Calculations on CdInCrS4 (space group Imma) with DFT (r2SCAN) yield a computed bandgap energy of 1.6 eV.